Simulation summary

We ran transition-state theory on RPBE//r2SCAN+rVV10 on the reaction O-Zr(NMe2)3* + H2O → O-Zr(NMe2)2(OH)* + HNMe2 (co-reactant's ligand exchange; following O-H* + Zr(NMe2)4 → O-Zr(NMe2)3* + HNMe2; the grafted Zr is bonded to two O and one OH of the surface) on hydroxylated m-ZrO2(001) surface with 7.5 nm⁻² of bridging OH (1.07 nm² cell) (remark: r2SCAN+rVV10 missed its lab check on barriers; a higher saddle may lie on the way; a lower path may exist; the barrier may be largely the molecule's release from another site) and found that its base-10 logarithm of the forward reaction rate (s⁻¹ per vacant site) for the gaseous reactant at 1 Torr and 100 °C is -9.9, its base-10 logarithm of the forward reaction rate (s⁻¹ per vacant site) for the gaseous reactant at 1 Torr and 200 °C is -7.5, its base-10 logarithm of the forward reaction rate (s⁻¹ per vacant site) for the gaseous reactant at 1 Torr and 300 °C is -5.9 and its base-10 logarithm of the forward reaction rate (s⁻¹ per vacant site) for the gaseous reactant at 1 Torr and 400 °C is -4.7. When interstitial Ta at the perfect 60° dislocation in Si (Fd-3m) (Burgers vector 1/2⟨110⟩, line along ⟨110⟩, glide plane (111), core structure: glide set, with a 5/7 ring and its core atoms paired along the line, one defect per 15.4 Å of line) is calculated with r²SCAN (remark: this method missed its lab check), the binding energy to the dislocation in charge state +1 (positive = attractive) is 0.91 eV and the binding energy to the dislocation in charge state 0 (positive = attractive) is 0.70 eV. When an O atom (bonded to 3 Ga at 1.83 to 1.89 Å) (the lower in coupling of 2 such) in amorphous ternary oxide containing gallium and zinc in a mole ratio of 5 to 1 (defect-free, quenched sample 6) is calculated with r2SCAN with semicore states (remark: such values missed their lab check; a learned potential made the glass), the nuclear quadrupole coupling constant C_Q of ¹⁷O is 5.80 MHz. When an O atom (bonded to 4 In; 3.89 Å from the defect) at interstitial H (charge -1; as H on metal; nearest metals In at 1.8 Å, In at 1.9 Å, In at 2.7 Å, In at 3.0 Å and Zn at 3.2 Å) in amorphous 3:2:1 indium-gallium-zinc oxide is calculated with r²SCAN (remark: not checked against measurements; a learned potential made the glass; usually not the lowest form at this charge; without the cell's charged background, about 0.2 eV higher per unit of positive charge; with the core hole its sign may differ), the initial-state O 1s core-level binding energy shift relative to the O average in the defect-free film is -0.21 eV and the initial-state contribution to the O 1s binding energy shift, referenced to the same atom with no defect present is -0.36 eV.